Ti2AlN (P63/mmc), F bound to the N vacancy
functional: r2SCAN+rVV10 on rescaled r2SCAN geometries
remark: not checked against measurements
base-10 logarithm of the number of vacancies per host atom needed to bind half of the fluorine atoms at 100 °C: -15.8
base-10 logarithm of the number of vacancies per host atom needed to bind half of the fluorine atoms at 400 °C: -8.9
base-10 logarithm of the number of vacancies per host atom needed to bind half of the fluorine atoms at 800 °C: -5.7

NbN (P-6m2), F trapped at a vacancy of Nb
functional: RPBE on rescaled r2SCAN geometries
remark: not checked against measurements
base-10 logarithm of the number of vacancies per host atom needed to bind half of the fluorine atoms at 100 °C: -38.7
base-10 logarithm of the number of vacancies per host atom needed to bind half of the fluorine atoms at 400 °C: -21.9
base-10 logarithm of the number of vacancies per host atom needed to bind half of the fluorine atoms at 800 °C: -14.1